Computed values

Within a mean-field microkinetic model on r²SCAN+rVV10//rev-vdW-DF2 (worse than guessing on published processes), thermal ABC-type ALD of WSi₂ (A = WOF₄, B = SiHCl₃, C = H₂) on Si-terminated tetragonal WSi₂(112) (doses: 10 Pa for 2 s then 100 Pa for 10 s then 100 Pa for 10 s, with 5 s purges) (remark: this model missed its lab check; some by-products' volatility is assumed; saturation is unsure, as dense layers rebuild the surface; no growth of WSi2, with solid SiO2 favoured; that may be false, as this functional puts deposition too far uphill; not yet steady) is found to have a net Si growth per cycle (200 °C) of -0.034 atoms/nm² and a net W growth per cycle (200 °C) of 0.026 atoms/nm².